HSE06 on r2SCAN+rVV10 geometries predicts that cubic zinc-blende GaN with 4.17% of the cations substituted by Be and 4.17% by Ti (fully relaxed, single Ga₄₄Be₂Ti₂N₄₈ SQS) (remark: not checked against measurements) has a ΔEv relative to wurtzite (anion alignment) of 0.01 eV and a conduction band minimum relative to that of the wurtzite phase, anion-aligned of -0.21 eV.
HSE06 on r2SCAN+rVV10 geometries predicts that cubic zinc-blende Al₀.₆₇Sc₀.₃₃N with 4.17% of the cations substituted by Mg and 4.17% by Hf (fully relaxed, single Al₂₈Sc₁₆Hf₂Mg₂N₄₈ SQS) (remark: not checked against measurements) has a ΔEv relative to wurtzite (anion alignment) of 0.09 eV and a conduction band minimum relative to that of the wurtzite phase, anion-aligned of -0.52 eV.
HSE06 on r2SCAN+rVV10 geometries gives Na-In co-doped h-BN-like ZnO (8.33% Na, 8.33% In of cation sites), constrained to be planar (fully relaxed, single Zn₄₀Na₄In₄O₄₈ SQS) (remark: not checked against measurements) a ΔEv relative to wurtzite (anion alignment) of -0.05 eV and a conduction band minimum relative to that of the wurtzite phase, anion-aligned of 0.12 eV.
HSE06 on r2SCAN+rVV10 geometries gives B-Gd co-doped h-BN-like AlN (8.33% B, 8.33% Gd of cation sites), constrained to be planar (fully relaxed, single Al₄₀B₄Gd₄N₄₈ SQS) (remark: not checked against measurements; 4f levels left out) a ΔEv relative to wurtzite (anion alignment) of 0.72 eV and a conduction band minimum relative to that of the wurtzite phase, anion-aligned of -0.15 eV.